First-principles data

La4N2Pd (space group Cmcm, orthorhombic) by r2SCAN -> total magnetic moment per atom 0.00 μB/atom